Calculated properties

Calculations on the (010) surface of CuCdAlTe3 in Cm (8.7 Å film) with DFT-r2SCAN yield an ionization potential (IP) of 5.10 eV. With DFT-PBEsol, we obtain for a (001) film of YSc2Te4 (about 13 Å thick (on the ordered crystal's own axes), with Se for the outermost Te) a mean density of states in a window of roughly ±0.2 eV centred on E_F of 0.565 states/eV per atom. Calculations on a GaMg2(10-10) slab in R32 (6.2-Å-thick slab) with AM05 (remark: doubtful: it includes the strain energy of another functional's geometry) yield a surface energy per unit area of 0.84 J/m^2. Calculations on a P-on-S substitution (site 1 of 7) in ordered Mg0.25Zn0.75S0.875Se0.125 in Pm (1/14 substitution) with DFT-HSE06 yield a theoretical highest occupied to lowest unoccupied eigenvalue gap of 0.000 eV.